Simulation summary

[PBEsol+DMFT] B2 MnPd (Pm-3m), biaxially strained by -2.4% in the (001) plane (remark: not the ground state): maximum long-time d-shell magnetic moment in the paramagnetic phase = 3.945 μ_B, maximum short-time (τ = 0) d-shell moment = 4.026 μ_B
[OFR2] FeHf2In (P4/mmm): ΔHf = -0.26 eV/atom
[HSE] La2NiO4 (I4/mmm), +4.5% uniaxial strain along [001], other dimensions held (remark: not the ground state): magnetic moment per atom = 0.29 Bohr magnetons per atom
[GGA-PBEsol] AgErS2 (I4_1md): cell parameter a = 5.326 Å, c = 11.48 Å, mass density = 6.920 g/cm^3, mean nearest-neighbor separation = 2.666 Å
[LDA] AgScZn2 (Fm-3m): elastic stiffness coefficient c44 = 94.10 GPa, Poisson's ratio (Voigt–Reuss–Hill average) = 0.320, longitudinal acoustic velocity (polycrystalline average) = 4.808 km/s, polycrystalline shear wave velocity = 2.476 km/s, elastic-constant Debye temperature TD = 333.4 K
[rVV10] C15H10Te2 (P-1): ΔHf = 0.06 eV/atom
[GGA-PBEsol] Mn2CrGeS6 (R3), +1.5% uniaxial strain along [0001]: average volume per atom = 15.7 Å3/atom
[PET-MAD-S 1.6 (machine-learned potential)] NbVSe5 (P4/nmm) (remark: without LO-TO splitting): highest Γ-point phonon frequency = 400 cm^-1